{"formula": "Fe₄Pt₅Ni₄", "sg": "P1̄", "case": "neutral Fe-on-Pt antisite defect (next to 4 Fe and 8 Pt), 26-atom simulation cell", "xc": "DFT (PBEsol)", "near-Fermi-level density of states (DOS, window half-width ≈ 0.4 eV) [states/eV per atom]": 1.017, "spin polarization near the Fermi level [%]": -45.63, "total spin magnetic moment of the cell [μ_B]": 34.03, "largest local spin magnetic moment μ_spin [μ_B]": 2.913}
{"formula": "LaRuIn5", "sg": "P4/mmm", "case": "neutral In-on-Ru antisite, 28-atom cell", "xc": "DFT (PBEsol)", "near-Fermi-level density of states (DOS, window half-width ≈ 0.4 eV) [states/eV per atom]": 0.435}
{"formula": "Mg2ZrRh", "sg": "P4mm", "case": "neutral Mg vacancy (12-fold site), 32-atom cell", "xc": "DFT (r2SCAN)", "near-Fermi-level density of states (DOS, window half-width ≈ 0.4 eV) [states/eV per atom]": 0.633}
{"formula": "CaNi₄Ga₈", "sg": "C2/m", "case": "Al dopant on a Ni site, 1-in-8 replacement", "xc": "hybrid DFT (HSE06)", "near-Fermi-level density of states (DOS, window half-width ≈ 0.4 eV) [states/eV per atom]": 0.249}
{"formula": "TiW₇", "sg": "Im3̄m", "case": "Zr dopant on a Ti site, 1-in-4 replacement", "xc": "r2SCAN+SOC", "near-Fermi-level density of states (DOS, window half-width ≈ 0.4 eV) [states/eV per atom]": 0.413}
{"formula": "Hf₄Fe₄Ir₂Rh₂AlIn₃", "sg": "Fmm2", "xc": "DFT (PBEsol)", "near-Fermi-level density of states (DOS, window half-width ≈ 0.4 eV) [states/eV per atom]": 0.398, "energy relative to the composition-weighted average of Hf₂Fe₂IrRhAl₂ and Hf₂Fe₂IrRhIn₂ in their P4̄m2 forms [meV atom⁻¹]": 1.607}
{"formula": "fluorite-type PtSn₂", "sg": "Fm3̄m", "xc": "TM", "near-Fermi-level density of states (DOS, window half-width ≈ 0.4 eV) [states/eV per atom]": 0.376}
{"formula": "Y₃Pt₈Cu", "sg": "Cm", "xc": "DFT (r2SCAN)", "near-Fermi-level density of states (DOS, window half-width ≈ 0.4 eV) [states/eV per atom]": 0.531}
{"formula": "Mg₆IrPd₂", "sg": "P3̄m1", "case": "neutral Mg vacancy (next to 3 Ir, 7 Mg and 4 Pd), 36-atom simulation cell", "xc": "AM05", "near-Fermi-level density of states (DOS, window half-width ≈ 0.4 eV) [states/eV per atom]": 0.360}
{"formula": "Au₄InSb", "sg": "P2/c", "case": "neutral In-on-Sb antisite defect, 24-atom simulation cell", "xc": "hybrid DFT (HSE06)", "near-Fermi-level density of states (DOS, window half-width ≈ 0.4 eV) [states/eV per atom]": 0.302}
{"formula": "Y₄Pd₃Cu", "sg": "Pmm2", "xc": "r2SCAN+SOC", "near-Fermi-level density of states (DOS, window half-width ≈ 0.4 eV) [states/eV per atom]": 0.645}
{"formula": "Mg₇CuO₈", "sg": "P4/mmm", "case": "neutral Mg-on-Cu antisite defect, 64-atom simulation cell", "xc": "HISS", "near-Fermi-level density of states (DOS, window half-width ≈ 0.4 eV) [states/eV per atom]": 0.054}